crystal; space group; case; method; minimum O-Mo distance [Å]
molybdenum; Im3̄m; Ti_Mo + O_i defect complex, supercell of 108 sites, pair distance 3.53 Å, 2 shared host neighbours, O with 6 neighbouring Mo; r²SCAN; 1.94